formula & case & method & remark & result \\
\hline
the gas-phase reaction MoCl3 → MoCl2 + Cl & - & ωB97M-V//PBE0-D3(BJ) & - & ΔH_298K of reaction 383.2 kJ/mol \\
gas-phase reaction Hf(N(CH3)2)3Cp → HfH(N(CH3)2)2Cp + CH3NCH2 & - & ωB97M(2)//PBE0-D3(BJ) & not checked against measurements & ΔH_298K of reaction 182.2 kJ/mol \\
gas-phase reaction Al(OMe)3 + NH3 → Al(NH2)(OMe)2 + MeOH & - & ωB97M-V//PBE0-D3(BJ) & not checked against measurements & ΔH_298K for the reaction 41.8 kJ/mol; Δ$_r$G (298 K, 1 bar) 34 kJ/mol; Δ$_r$G (500 K, 1 bar) 27 kJ/mol; Δ$_r$G (700 K, 1 bar) 19 kJ/mol \\
gas-phase reaction SiH2F2 → SiHF2 + H & - & r2SCAN-D4//PBE0-D3(BJ) & not checked against measurements & ΔH_298K of reaction 382.0 kJ/mol \\
the gas-phase oxidative addition Rh(hfac)(CO)2 + H2 → RhH2(hfac)(CO)2 & hfac: hexafluoroacetylacetonate & PW6B95-D3(BJ)//ωB97X-D3(BJ) & the same calculation in ωB97M-V missed its lab check on transition metals' reaction enthalpies & 298 K reaction enthalpy 56.0 kJ/mol \\
the gas-phase reaction Si(OEt)4 + HF → SiF(OEt)3 + EtOH & - & r2SCAN-D4//PBE0-D3(BJ) & not checked against measurements & ΔH_298K for the reaction -37.4 kJ/mol \\
the gas-phase reaction SiF3CH3 → CH3F + SiF2 & - & r2SCAN+rVV10//PBE0-D3(BJ) & not checked against measurements & ΔH_298K of reaction 427.6 kJ/mol \\
gas-phase reaction BCl3 + HF → BFCl2 + HCl & - & ωB97M-V//PBE0-D3(BJ) & - & ΔH_298K for the reaction -61.4 kJ/mol; Δ$_r$G (298 K, 1 bar) -65 kJ/mol; Δ$_r$G (500 K, 1 bar) -67 kJ/mol; Δ$_r$G (700 K, 1 bar) -68 kJ/mol \\
the gas-phase abstraction RhCl(CO)2 + CH3 → Rh(CO)2 + CH3Cl & - & PBE0-D3(BJ)//ωB97X-D3(BJ) & the same calculation in ωB97M-V missed its lab check on transition metals' reaction enthalpies & 298 K reaction enthalpy 12.3 kJ/mol \\
gas-phase reaction B(iBu)Cl2 → BHCl2 + Me2C=CH2 & - & r2SCAN-D4//PBE0-D3(BJ) & not checked against measurements & ΔH_298K for the reaction 126.4 kJ/mol \\
gas-phase ligand exchange between NbBr$_5$ and Al(CH$_3$)$_3$ to form Nb(CH$_3$)Br$_4$ and Al(CH$_3$)$_2$Br & - & ωB97M-V//ωB97X-D3(BJ) & not checked against measurements & 298 K reaction enthalpy -56.2 kJ/mol; Gibbs free energy of the products relative to the reactants at 100 °C and 1 bar -62.3 kJ/mol; Gibbs free energy of the products relative to the reactants at 200 °C and 1 bar -64.1 kJ/mol; Gibbs free energy of the products relative to the reactants at 300 °C and 1 bar -66.0 kJ/mol; Gibbs free energy of the products relative to the reactants at 400 °C and 1 bar -67.9 kJ/mol \\
gas-phase reaction Ga(nPr)Cl2 → GaHCl2 + propene & - & ωB97M(2)//PBE0-D3(BJ) & not checked against measurements & ΔH_298K for the reaction 119.6 kJ/mol \\
homogeneous gas-phase silylation step MoF$_6$ + Si$_2$H$_6$ → Mo(SiH$_3$)F$_5$ + SiH$_3$F & - & PW6B95-D3(BJ)//ωB97X-D3(BJ) & not checked against measurements & 298 K reaction enthalpy -52.5 kJ/mol \\
gas-phase reaction Hf(N(CH3)2)4 + Si(OH)(NH2)3 → Hf(OSi(NH2)3)(N(CH3)2)3 + HN(CH3)2 & second reactant: a molecular model of a silanol on nitride; surface modeled: silicon nitride & r2SCAN-D4//ωB97X-D3(BJ) & not checked against measurements; the new group bends back onto the metal, which a surface may not allow & 298 K reaction enthalpy -92.8 kJ/mol \\
gas-phase reaction NHNH → NHN + H & - & RPBE//PBE0-D3(BJ) & not checked against measurements & ΔH_298K of reaction 239.2 kJ/mol \\
gas-phase reaction WO2I → WOI + O & - & PBE0-D3(BJ) & not checked against measurements & ΔH_298K of reaction 662.5 kJ/mol; ΔS at 298 K and 1 bar 142 J/(mol K) \\
gas-phase ligand exchange Ir(MeCp)(chd) + AlH3 → IrH(chd) + AlH2(MeCp) & chd: 1,3-cyclohexadiene & PW6B95-D3(BJ)//ωB97X-D3(BJ) & not checked against measurements & 298 K reaction enthalpy 148.4 kJ/mol \\
the gas-phase reaction GeH3(NHtBu) → GeH2 + tBuNH2 & - & ωB97M-V//PBE0-D3(BJ) & not checked against measurements & ΔH_298K for the reaction 138.5 kJ/mol; Δ$_r$G (298 K, 1 bar) 92 kJ/mol; Δ$_r$G (500 K, 1 bar) 60 kJ/mol; Δ$_r$G (700 K, 1 bar) 28 kJ/mol \\
the gas-phase ligand exchange Ga(C2H5)3 + BH3 → GaH(C2H5)2 + BH2CH2CH3 & - & r2SCAN-D4//ωB97X-D3(BJ) & not checked against measurements & 298 K reaction enthalpy -33.2 kJ/mol \\
gas-phase reaction BH2OCH(CH2N(CH3)2)(CH3) → BH2OCHCH2N(CH3)2 + CH3 & - & RPBE//PBE0-D3(BJ) & not checked against measurements & ΔH_298K of reaction 296.0 kJ/mol \\
the gas-phase reaction Ru(acac)3 + HF → RuF(acac)2 + Hacac & acac: acetylacetonato & r2SCAN-D4//PBE0-D3(BJ) & not checked against measurements & ΔH_298K for the reaction 120.4 kJ/mol \\
gas-phase reaction of Ru(CO)$_4$ with CH$_3$CH$_2$I giving the oxidative-addition product Ru(C$_2$H$_5$)I(CO)$_4$ & - & r2SCAN-D4//ωB97X-D3(BJ) & the same calculation in ωB97M-V missed its lab check on transition metals' reaction enthalpies & 298 K reaction enthalpy -145.1 kJ/mol \\
gas-phase reaction TeH(nPr) → Te + C3H8 & - & PBE0-D3(BJ) & not checked against measurements; spin-orbit coupling is treated only roughly & ΔH_298K for the reaction 76.6 kJ/mol; reaction entropy change at 298 K, 1 bar 109 J/(mol K) \\
gas-phase protolysis Ir(EtCp)(chd) + HCl → Ir(chd)Cl + EtCpH & EtCpH: 1-ethylcyclopentadiene, chd: 1,3-cyclohexadiene & PW6B95-D3(BJ)//ωB97X-D3(BJ) & the same calculation in ωB97M-V missed its lab check on transition metals' reaction enthalpies & 298 K reaction enthalpy 104.8 kJ/mol \\